Simulation summary

Crystal & Symmetry & System & Theory & Remark & Binding energy of a single interstitial Li atom [eV] & Voltage on addition of one Li atom [V] \\
\hline
nickel(II) phosphate (Ni₃(PO₄)₂) & R3̄m, no. 166 & Li in an interstitial position & r2SCAN+U & may include the filling of a band & 1.08 & 1.08 \\